{"compound": "CsKLiAlH6", "space_group": "F-43m, No. 216", "method": "RPA@r2SCAN", "remark": "doubtful: it includes the strain energy of another functional's geometry", "formation energy referenced to the Fm-3m phases of K2LiAlH6 and Cs2LiAlH6 [meV per atom]": 19.71}